Simulation summary

Task: estimate the DFT-r2SCAN result for rhombohedral CuZrNS [#166].
Answer: average QTAIM charge of Cu 0.50 e, average QTAIM charge of Zr 2.32 e, average QTAIM charge of N -1.69 e and average QTAIM charge of S -1.13 e

Q: What does DFT-r2SCAN give for orthorhombic YTiGe4 [#38]?
A: The average volume per atom is 18.7 A^3/atom.

Task: estimate the DFT-r2SCAN result for cubic Gd2Bi2O7 [#227].
Answer: nearest-neighbour bond length d(Bi–O) 2.21 Å and nearest-neighbour bond length d(Gd–O) 2.36 Å

Q: What does DFT-r2SCAN give for Ti9InGa2 [P4/mmm]?
A: The average QTAIM atomic volume of Ti is 14.3 Å3, the average QTAIM atomic volume of In is 26.6 Å3 and the average QTAIM atomic volume of Ga is 23.2 Å3.

Task: estimate the DFT-r2SCAN result for Ba2Ag4ZnIn3 [P-4m2].
Answer: average volume per atom 26.3 A^3/atom

Task: estimate the r²SCAN+rVV10 result for monoclinic C5H3AgN6 [#14].
Answer: effective hole mass for density of states calculations 2.6 m_0, hole effective density of states (Nv) at 300 K 1.1e+20 per cm³ and valence-band separation Ev1 − Ev2 0.00 eV

Q: What does DFT-r2SCAN give for tetragonal Ti5Pd [#123]?
A: The modulus of rigidity is 35.0 GPa, the elastic modulus (E) is 95.5 GPa, the Poisson's ratio (μ) is 0.36, the volumetric mass density is 5.72 g/cm³, the incompressibility K is 113 GPa and the universal anisotropic index is 3.4.

Task: estimate the DFT-r2SCAN result for tetragonal AgMgAsO4 [#82].
Answer: average volume per atom 15.5 A^3/atom

Q: What does r²SCAN+rVV10 give for CaLaTe2 [R-3m]?
A: The R at λ = 450 nm is 22 %, the R at λ = 550 nm is 13 %, the R at λ = 633 nm is 13 % and the R at λ = 650 nm is 13 %.

Q: What does DFT-r2SCAN give for monoclinic Ca2CeTaN4 [#10]?
A: The main component Vzz of the EFG tensor at Ta is -25.9 ×10²¹ V/m², the EFG asymmetry (Ta) is 0.11, the size of the Ta NMR quadrupolar coupling CQ is 1989 MHz and the frequency of the uppermost Ta NQR line is 426 MHz.

Task: estimate the r²SCAN+U result for LiMn(SO4)F [P-1].
Answer: mh* (6° from c) 12 m_0 and effective hole mass along a direction tilted 6° from the normal to the b–c plane 41 m_0

Task: estimate the r²SCAN+rVV10 result for InTiS2 [P3m1].
Answer: Im ε_inter at ħω = 0.5 eV 20, Im ε_inter at ħω = 0.75 eV 26, Im ε_inter at ħω = 1 eV 28, Im ε_inter at ħω = 1.25 eV 15, Im ε_inter at ħω = 1.5 eV 11 and Im ε_inter at ħω = 2 eV 11

Q: What does DFT-r2SCAN give for monoclinic BaNbO2(AsO4) [#14]?
A: The E_f is -2.53 eV per atom.

Task: estimate the r²SCAN+rVV10 result for orthorhombic Mg2CdTeSe2 [#36].
Answer: elastic tensor component C11 68.3 GPa, elastic tensor component C12 39.5 GPa, elastic tensor component C13 33.5 GPa, elastic tensor component C22 67.6 GPa, elastic tensor component C23 33.2 GPa and elastic tensor component C33 77.2 GPa

Q: What does DFT-HSE06 give for orthorhombic KTlCu2Br4 [#23]?
A: The calculated direct band gap is 3.87 eV, the calculated fundamental gap including spin–orbit effects is 3.17 eV and the calculated direct band gap with SOC is 3.17 eV.

Task: estimate the DFT-r2SCAN result for orthorhombic Tm3Ru2Ge3 [#63].
Answer: modulus of rigidity 64.9 GPa, elastic modulus (E) 164 GPa, Poisson's ratio (μ) 0.27, volumetric mass density 9.99 g/cm³, incompressibility K 117 GPa and universal anisotropic index 0.14

Q: What does DFT-r2SCAN give for C21H14O2S [P21]?
A: The bandgap (r2SCAN, SOC not included) is 1.13 eV.

Task: estimate the DFT-r2SCAN result for tetragonal TlAcNb2O7 [#123].
Answer: E_f -2.90 eV per atom

Task: estimate the DFT-r2SCAN result for orthorhombic Ta2Ni2Ga [#65].
Answer: bare intraband plasma frequency ħω_p 4.66 eV, minimum unscreened plasma energy over polarizations 3.04 eV, lowest plasmon energy ħω_pl 17.47 eV, αs (opaque sample) 42 %, visible light transmission (VLT) through a 10 nm film 21 % and hyperbolic spectral bandwidth Δ(ħω) 0.00 eV

Q: What does r²SCAN+rVV10 give for monoclinic LaBiCl6 [#12]?
A: The average QTAIM atomic volume of La is 21.1 Å3, the average QTAIM atomic volume of Bi is 20.1 Å3 and the average QTAIM atomic volume of Cl is 33.9 Å3.

Task: estimate the DFT-r2SCAN result for tetragonal Tl3Pb4 [#139].
Answer: hyperbolic spectral bandwidth Δ(ħω) 0.00 eV and ⟨ε2^inter⟩ (800–2500 nm) 43

Q: What does r²SCAN + spin-orbit coupling give for monoclinic K3Na2TlF6 [#12]?
A: The SOC-induced valence-band spin splitting is 0.00 meV, the VB spin-splitting coefficient α is 0.00 eV Å, the conduction-band spin splitting is 0.00 meV and the spin-splitting coefficient αCB is 0.00 eV Å.

Task: estimate the DFT-r2SCAN result for Hf3Ti3GaSb2 [P-62m].
Answer: average QTAIM charge of Hf 1.02 e, average QTAIM charge of Ti 0.96 e, average QTAIM charge of Ga -2.03 e and average QTAIM charge of Sb -1.96 e

Task: estimate the r²SCAN+rVV10 result for monoclinic AgMnInTe3 [#8].
Answer: electron effective mass mn* (density of states) 0.24 m_0, effective density of states for electrons at T = 300 K 3e+18 per cm³, ΔE to next CB (same spin) 0.40 eV, effective hole mass 0.69 m_0, effective hole mass for density of states calculations 2.1 m_0 and hole effective density of states (Nv) at 300 K 7.6e+19 per cm³